Simulation summary

amorphous MoO3 with 4.1 OH per nm² (a model of molybdenum's native oxide), tetraisopropoxohafnium adsorbed, 1.46 nm² cell, gas at 10 Pa; transition-state theory on r2SCAN+rVV10 (remark: not checked against measurements; includes a rearrangement of the surface; one patch of a glass that a learned potential made); log10(θ) at adsorption-desorption equilibrium for the intact molecule, 250 °C, reactions ignored -0.1
methylated amorphous SiO$_2$ as a model for SiOCH, with 2.8 Si–CH$_3$ nm⁻² and 1.4 OH nm⁻², MoCl5 adsorbed, 1.45 nm² supercell, gas pressure 10 Pa; transition-state theory on rev-vdW-DF2//r2SCAN+rVV10 (remark: not checked against measurements; one patch of a glass that a learned potential made; the slab may have a lower form); log10(θ) at adsorption-desorption equilibrium for the intact molecule, 250 °C, reactions ignored -8.2
native oxide of tungsten, modeled as amorphous WO$_3$ with 4.1 OH per nm², H2O adsorbed on a full inhibitor layer of butanethiol (bound by BuSH + OH* → C4H9S* + H2O; 4.1 per nm²), 1.46 nm² supercell, gas pressure 10 Pa; transition-state theory on HSE06-D3(BJ)//r2SCAN+rVV10 (remark: r2SCAN+rVV10 missed its lab check on layers' densities and losses; one patch of a glass that a learned potential made); log10(θ) at adsorption-desorption equilibrium for the intact molecule, 250 °C, reactions ignored -7.2
amorphous HfO2 with 6.7 OH per nm², HfI4 adsorbed on a full inhibitor layer of bis(dimethylamino)dimethylsilane (bound by SiMe2(NMe2)2 + H* → SiC4H12N* + C2H7N; 1.7 per nm²), less one molecule per cell,, 1.19 nm² cell, gas at 10 Pa; transition-state theory on optB88-vdW//r2SCAN+rVV10 (remark: not checked against measurements; one patch of a glass that a learned potential made; with estimated vibrations); log10(θ) at adsorption-desorption equilibrium for the intact molecule, 250 °C, reactions ignored -2.6
clean (100)-oriented TiN surface, tricarbonyl(trimethylenemethane)ruthenium adsorbed on a full inhibitor layer of butanal (bound by butanal → C4H7O* + ½ H2; 5.6 per nm²), 1.78 nm² supercell, gas pressure 10 Pa; transition-state theory on r2SCAN+rVV10 (remark: not checked against measurements; its electronic state is in doubt; with estimated vibrations); log10(θ) at adsorption-desorption equilibrium for the intact molecule, 250 °C, reactions ignored -9.6
amorphous Si$_3$N$_4$ surface with 4.3 NH$_2$ nm⁻² and 4.3 NH nm⁻², RuO4 adsorbed on a full inhibitor layer of HCOOH (bound by HCOOH + NH2* → CHO2* + NH3; 4.3 per nm²), 1.16 nm² supercell, gas pressure 10 Pa; transition-state theory on rev-vdW-DF2//r2SCAN+rVV10 (remark: not checked against measurements; one patch of a glass that a learned potential made; the slab has a lower form; with estimated vibrations); log10(θ) at adsorption-desorption equilibrium for the intact molecule, 250 °C, reactions ignored -8.0
clean Ru(0001) surface, bis(ethylcyclopentadienyl)ruthenium adsorbed on a full inhibitor layer of thiophene (bound by thiophene → C4H4S*; 2.5 per nm²), 1.57 nm² supercell, gas pressure 10 Pa; transition-state theory on rev-vdW-DF2//r2SCAN+rVV10 (remark: not checked against measurements; with estimated vibrations); log10(θ) at adsorption-desorption equilibrium for the intact molecule, 250 °C, reactions ignored -6.8
amorphous Al$_2$O$_3$ with 7.2 OH/nm², benzotriazole adsorbed, 1.11 nm² supercell, gas pressure 10 Pa; transition-state theory on optB88-vdW//r2SCAN+rVV10 (remark: not checked against measurements; includes a surface proton's move; one patch of a glass that a learned potential made; the slab has a lower form); log10(θ) at adsorption-desorption equilibrium for the intact molecule, 250 °C, reactions ignored -0.5
clean W(110) surface, WCl5 adsorbed on a full inhibitor layer of aniline (bound by aniline → C6H6N* + ½ H2; 2.0 per nm²), less one molecule per cell,, 1.48 nm² supercell, gas pressure 10 Pa; transition-state theory on optB88-vdW//r2SCAN+rVV10 (remark: not checked against measurements; with estimated vibrations); log10(θ) at adsorption-desorption equilibrium for the intact molecule, 400 °C, reactions ignored 0.0
amorphous Ta2O5 with 4.7 OH per nm², bis(ethylcyclopentadienyl)ruthenium adsorbed on a full inhibitor layer of ethanol (bound by EtOH + OH* → C2H5O* + H2O; 4.7 per nm²), 1.27 nm² cell, gas at 10 Pa; transition-state theory on HSE06-D3(BJ)//r2SCAN+rVV10 (remark: not checked against measurements; one patch of a glass that a learned potential made; the slab has a lower form; with estimated vibrations); log10(θ) at adsorption-desorption equilibrium for the intact molecule, 250 °C, reactions ignored -8.5
clean Mo(110) surface, tetrakis(dimethylamido)hafnium adsorbed on a full inhibitor layer of trimethoxy(propyl)silane (bound by Si(nPr)(OMe)3 → SiC5H13O2* + CH2O* + ½ H2; 2.0 per nm²), 1.54 nm² supercell, gas pressure 10 Pa; transition-state theory on r2SCAN+rVV10 (remark: not checked against measurements; with estimated vibrations); log10(θ) at adsorption-desorption equilibrium for the intact molecule, 250 °C, reactions ignored -8.5
bare Cu(111), pentakis(dimethylamido)tantalum adsorbed on a full inhibitor layer of acetic acid (bound by AcOH → C2H3O2* + ½ H2; 6.7 per nm²), less one molecule per cell,, 1.48 nm² cell, gas at 10 Pa; transition-state theory on r2SCAN+rVV10 (remark: not checked against measurements; with estimated vibrations); log10(θ) at adsorption-desorption equilibrium for the intact molecule, 250 °C, reactions ignored -8.4
hydroxylated monoclinic ZrO2(-111), with 4.5 bridging OH per nm², HfCl4 adsorbed on a full inhibitor layer of butylphosphonic acid (bound by BuPO3H2 + OH* → PC4H10O3* + H2O; 4.5 per nm²), 1.33 nm² cell, gas at 10 Pa; transition-state theory on rev-vdW-DF2//r2SCAN+rVV10 (remark: not checked against measurements; the reference layer relaxed to a lower form; with estimated vibrations); log10(θ) at adsorption-desorption equilibrium for the intact molecule, 250 °C, reactions ignored -4.0
Si0.5Ge0.5(100)-(2×1), with one H on each dimer atom, butanethiol adsorbed, 1.22 nm² cell, gas at 10 Pa; transition-state theory on rev-vdW-DF2//r2SCAN+rVV10 (remark: not checked against measurements; one random arrangement of the alloy); log10(θ) at adsorption-desorption equilibrium for the intact molecule, 250 °C, reactions ignored -9.6
amorphous TiO2 with 4.1 OH per nm², carrying the product of Ru(dmbd)(CO)3 → Ru(dmbd)(CO)2* + CO, H2 adsorbed, 1.46 nm² cell, gas at 10 Pa; transition-state theory on rev-vdW-DF2//r2SCAN+rVV10 (remark: not checked against measurements; one patch of a glass that a learned potential made); log10(θ) at adsorption-desorption equilibrium for the intact molecule, 250 °C, reactions ignored -7.4